First-principles data

| crystal | symmetry | case | theory | electronic density of states near the Fermi level (within about 0.4 eV) [states/eV per atom] | electron spin polarization in an energy window around E_F [%] | total spin moment per cell [μ_B] | largest on-site spin moment [μ_B] |
|---|---|---|---|---|---|---|---|
| MnRu7Si4 | Cm | middle pair | HSE06 | 0.435 | 1.43 | 6.173 | 3.775 |